Simulation summary

ScGe2SbTe5 [P3m1], under biaxial strain of +2% in the (0001) plane by rev-vdW-DF2 => energy relative to the unstrained cell 5.819 meV/atom, mean in-plane stress, positive in tension 1.520 GPa
wurtzite indium arsenide [P63mc], uniaxial strain ∥ [1-100]: +2%, transverse dimensions constant by GFN1-xTB (tight binding) => energy relative to the unstrained cell 2.541 meV/atom, uniaxial stress, positive in tension 1.428 GPa
ZrHfAl4C5 [R3m], under biaxial strain of -1.6% in the (0001) plane by MACE-MPA-0 (machine-learned potential) => energy relative to the unstrained cell 9.460 meV/atom, mean in-plane stress, positive in tension -8.265 GPa
rock-salt NaBr [Fm-3m], +2% uniaxial strain along [001] by PBEsol+D3(BJ) => energy relative to the unstrained cell 1.556 meV/atom, uniaxial stress, positive in tension 0.988 GPa
GaAlIn2O6 [R3], under biaxial strain of +0.8% in the (0001) plane by PET-OMAD-S+D3(BJ) (machine-learned potential) => energy relative to the unstrained cell 1.702 meV/atom, mean in-plane stress, positive in tension 3.173 GPa
Sn2Hf2SeS7 [P1], under biaxial strain of +0.5% in the (001) plane by GGA-PBEsol => energy relative to the unstrained cell 0.383 meV/atom, mean in-plane stress, positive in tension 0.678 GPa
scandium tantalate (ScTaO4) [Cmmm], under biaxial strain of -1% in the (100) plane by MACE-MPA-0 (machine-learned potential) => energy relative to the unstrained cell 3.476 meV/atom, mean in-plane stress, positive in tension -4.692 GPa
GaInTe2 [I4/mcm], under biaxial strain of +2.4% in the (001) plane by GGA-PBE => energy relative to the unstrained cell 4.244 meV/atom, mean in-plane stress, positive in tension 0.816 GPa
SnSiC2 [P-4m2], under biaxial strain of -0.5% in the (100) plane by LDA => energy relative to the unstrained cell 0.895 meV/atom, mean in-plane stress, positive in tension -2.169 GPa
CuPt-type GaInP2, biaxially strained by -3.6% in the (10-10) plane, cell otherwise fixed by PET-OMat-S+D3(BJ) (machine-learned potential) => energy relative to the unstrained cell 34.28 meV/atom, mean in-plane stress, positive in tension -7.232 GPa
zinc-blende AlP [F-43m], +2.4% biaxial strain in the (110) plane, other dimensions held by LDA => energy relative to the unstrained cell 14.62 meV/atom, mean in-plane stress, positive in tension 4.706 GPa
calcite-type aluminum orthoborate, under biaxial strain of -1.5% in the (0001) plane by vdW-DF-C09 => energy relative to the unstrained cell 6.665 meV/atom, mean in-plane stress, positive in tension -9.149 GPa